| Compound | Symmetry | System | Theory | Remark | Result |
|---|---|---|---|---|---|
| hexagonal TaN | P-62m, hexagonal | molybdenum substituting for tantalum (MoTa), lowest-energy inequivalent site | RPBE on r2SCAN geometries | not checked against measurements; may not be converged with the cell's size | solution energy (against bulk Mo and bulk Ta) 1.61 eV |
| interstitially incorporated Ir in amorphous MgAl2O4 | - | charge q = +2, E_F − E_VBM = E_g/2, mean of the per-cell minimum-energy sites | r2SCAN+rVV10 on r2SCAN geometries | not checked against measurements; a learned potential made the glass | solution energy (against bulk Ir) 5.01 eV; solution energy (against a free Ir atom) -2.57 eV |